## MnCo3 [Fm-3m], temperature: 300
self-consistent phonons (a learned potential corrected by PBEsol, on DFT's structure as the potential relaxed it when warm) results
static ω_min in the superlattice (300 K, SCPH, PBEsol-corrected MLIP): 67 cm-1
static SCPH frequency of the lowest cell-doubling mode at room temperature with a PBEsol-corrected potential: 123 cm-1
static frequency of the lowest zone-center optical phonon at room temperature (SCPH, PBEsol-corrected potential): 210 cm-1
SCPH anharmonicity parameter σ for quantum nuclei at room temperature with a PBEsol-corrected interatomic potential: 0.17
atomic volume at room temperature from SCPH with a PBEsol-corrected machine-learning potential: 11.11 Å³ per atom
lattice vibrational contribution to the free energy at room temperature within SCPH on a PBEsol-corrected potential: -1.9 meV per atom